[optB88-vdW//rev-vdW-DF2] reaction Mo(PhEt)2* → Mo(cyclo[C(CHCH3)CHCHCHCHCH])(PhEt)* + H* on Mo(110), PhEt: ethylbenzene (remark: the same calculation in rev-vdW-DF2 missed its lab check): reaction barrier measured from the adsorbed reactant = 0.44 eV, E_TS relative to the gas-phase reactant = -1.66 eV